DFT results

PBEsol predicts that Hf3 In1 O1 (space group No. 63) (+3% equibiaxial strain in (001), other strain components zero) has a near-Fermi-level density of states (DOS, window half-width ≈ 0.2 eV) of 0.502 states/eV per atom, a strain-induced change in total energy of 30.49 meV per atom and an average in-plane stress (tensile positive) of 8.812 GPa. PBEsol+SOC gives RhCo2Pt2 (space group C2/m) a near-Fermi-level density of states (DOS, window half-width ≈ 0.2 eV) of 1.275 states/eV per atom, a largest local magnetic moment (spin contribution) of 1.870 μ_B and a largest single-atom μ_orb (magnitude) of 0.072 μ_B. HSE06 gives Co1 Nb2 Ru7 (space group No. 156) a near-Fermi-level density of states (DOS, window half-width ≈ 0.2 eV) of 0.618 states/eV per atom, a spin polarization near the Fermi level of 1.63 % and a largest local magnetic moment (spin contribution) of 2.288 μ_B. r2SCAN gives PbSn2ZnTe4 (space group P4mm) (at 8 GPa) a near-Fermi-level density of states (DOS, window half-width ≈ 0.2 eV) of 0.201 states/eV per atom. r2SCAN predicts that Al2 Ti1 (space group No. 63) (in the TiSi2 lattice) has a near-Fermi-level density of states (DOS, window half-width ≈ 0.2 eV) of 0.484 states/eV per atom. BLYP predicts that Au6 Ga1 Zn1 (space group No. 65) (under +2.25% shear between [010] and [100]) has a near-Fermi-level density of states (DOS, window half-width ≈ 0.2 eV) of 0.287 states/eV per atom. r2SCAN predicts that ordered MnP0.25As0.75 (space group No. 6) (uniaxially strained by +2.4% along [001]) has a near-Fermi-level density of states (DOS, window half-width ≈ 0.2 eV) of 0.550 states/eV per atom, a spin polarization near the Fermi level of -10.83 % and a largest local magnetic moment (spin contribution) of 2.380 μ_B. r2SCAN+D3(BJ) predicts that F5 O2 Pd1 (space group No. 1) (+2.4% axial strain along [001] at fixed cross-section) has a near-Fermi-level density of states (DOS, window half-width ≈ 0.2 eV) of 0.702 states/eV per atom, a strain-induced change in total energy of 0.497 meV per atom and a uniaxial normal stress (compression negative) of 1.190 GPa. r2SCAN gives Cs1 Po1 (space group No. 225) a near-Fermi-level density of states (DOS, window half-width ≈ 0.2 eV) of 3.765 states/eV per atom, an average Fermi velocity of 1.312 10⁵ m/s and an energy per atom referenced to the Pbam structure of 513.7 meV per atom. PBEsol gives Pb2SiGe2 (space group Cm) (+1% uniaxial strain along [100]) (remark: doubtful: the k-mesh, or the interpolation on it, may be too coarse) a near-Fermi-level density of states (DOS, window half-width ≈ 0.2 eV) of 0.171 states/eV per atom. HSE06+D3(BJ) predicts that Pb1 Pd1 S4 (space group No. 10) has a near-Fermi-level density of states (DOS, window half-width ≈ 0.2 eV) of 0.222 states/eV per atom. r2SCAN predicts that La2CrCo3P4 (space group P-4m2) (remark: doubtful) has a near-Fermi-level density of states (DOS, window half-width ≈ 0.2 eV) of 0.421 states/eV per atom, a spin polarization near the Fermi level of 17.46 % and a largest local magnetic moment (spin contribution) of 3.373 μ_B. MVS predicts that Gd1 Ge1 Pd1 (space group No. 189) has a near-Fermi-level density of states (DOS, window half-width ≈ 0.2 eV) of 0.282 states/eV per atom, a spin polarization near the Fermi level of 10.23 % and a largest local magnetic moment (spin contribution) of 6.825 μ_B. LDA predicts that MgGa (space group C2/m) (-0.8% uniaxial strain along [001]) has a near-Fermi-level density of states (DOS, window half-width ≈ 0.2 eV) of 0.370 states/eV per atom and an average Fermi velocity of 10.70 10⁵ m/s. r2SCAN gives B2 Ti1 W1 (space group No. 38) a near-Fermi-level density of states (DOS, window half-width ≈ 0.2 eV) of 0.197 states/eV per atom. GAM predicts that C1 Pb2 Si1 (space group No. 160) (external pressure of 1.5 GPa) has a near-Fermi-level density of states (DOS, window half-width ≈ 0.2 eV) of 0.292 states/eV per atom. r2SCAN predicts that Au5In (space group R32) has a near-Fermi-level density of states (DOS, window half-width ≈ 0.2 eV) of 0.279 states/eV per atom. optB88-vdW gives Ag2 Ir5 (space group No. 139) a near-Fermi-level density of states (DOS, window half-width ≈ 0.2 eV) of 0.822 states/eV per atom. rev-vdW-DF2 gives ordered SbGaS1.5Te1.5 (space group No. 160) a near-Fermi-level density of states (DOS, window half-width ≈ 0.2 eV) of 0.130 states/eV per atom. LDA gives Ge1 Pb1 Si3 (space group No. 12) (in the SnGeSi3 lattice) a near-Fermi-level density of states (DOS, window half-width ≈ 0.2 eV) of 0.052 states/eV per atom. LDA gives Co3 Mo3 Pt2 (space group No. 25) a near-Fermi-level density of states (DOS, window half-width ≈ 0.2 eV) of 1.167 states/eV per atom, a spin polarization near the Fermi level of -29.79 % and a largest local magnetic moment (spin contribution) of 1.510 μ_B. HISS gives Ta2Co2SiGe (space group Pm) a near-Fermi-level density of states (DOS, window half-width ≈ 0.2 eV) of 0.414 states/eV per atom. MS-B86bl gives Ni1 Rh2 Ru7 (space group No. 156) (-1.5% biaxial strain parallel to (0001)) a near-Fermi-level density of states (DOS, window half-width ≈ 0.2 eV) of 0.912 states/eV per atom. r2SCAN+SOC gives Pd8TeS (space group P-4) a near-Fermi-level density of states (DOS, window half-width ≈ 0.2 eV) of 0.458 states/eV per atom. PBEsol predicts that Ag2 Hf5 Ta1 (space group No. 115) (+2.4% axial strain along [001] at fixed cross-section) has a near-Fermi-level density of states (DOS, window half-width ≈ 0.2 eV) of 0.937 states/eV per atom, a strain-induced change in total energy of 8.999 meV per atom and a uniaxial normal stress (compression negative) of 5.973 GPa. PBEsol predicts that Al4 Ni1 (space group No. 87) (-2.4% biaxial strain parallel to (001)) has a near-Fermi-level density of states (DOS, window half-width ≈ 0.2 eV) of 0.417 states/eV per atom, a strain-induced change in total energy of 10.93 meV per atom and an average in-plane stress (tensile positive) of -5.391 GPa. PBEsol gives Al5 Co2 Cu1 Pt1 Ru1 (space group No. 8) (uniaxially strained by -1.5% along [010]) a near-Fermi-level density of states (DOS, window half-width ≈ 0.2 eV) of 0.578 states/eV per atom, a strain-induced change in total energy of 2.125 meV per atom and a uniaxial normal stress (compression negative) of -3.164 GPa. BEEF-vdW predicts that MoSTe (space group P3m1) (on the lattice of TiSTe) (remark: doubtful) has a near-Fermi-level density of states (DOS, window half-width ≈ 0.2 eV) of 0.431 states/eV per atom. LDA predicts that Cr3 Ir1 (space group No. 223) (+1.5% biaxial strain parallel to (001)) has a near-Fermi-level density of states (DOS, window half-width ≈ 0.2 eV) of 1.530 states/eV per atom. PBEsol predicts that Fe1 Ge2 Sc1 Zr1 (space group No. 12) has a near-Fermi-level density of states (DOS, window half-width ≈ 0.2 eV) of 0.717 states/eV per atom. PBEsol predicts that Li4 Pt5 (space group No. 139) has a near-Fermi-level density of states (DOS, window half-width ≈ 0.2 eV) of 0.605 states/eV per atom. r2SCAN gives ZrPdGe (space group P63mc) a near-Fermi-level density of states (DOS, window half-width ≈ 0.2 eV) of 0.267 states/eV per atom, a G_VRH of 64.23 GPa, an E_Hill of 167.6 GPa, an energy per atom referenced to the Pnma structure of 82.10 meV per atom, a VRH Poisson's ratio of 0.304 and a speed of sound (longitudinal, polycrystalline) of 5.207 km s⁻¹.